a free-standing (001) film of 6 cation layers cut from anatase (I41/amd) TiO2, 2×2 cell, with 3 × (O replaced by NH) on each face per 57 Å² cell
functional: r²SCAN+rVV10
remark: not checked against measurements; these methods wrongly put other TiO2 phases below rutile
energy relative to the bulk rutile (P42/mnm) phase and free NH3 and H2O at 0 K: 600.4 meV per cation
energy of the crystal that it was cut from relative to the bulk rutile (P42/mnm) phase: -4.3 meV per cation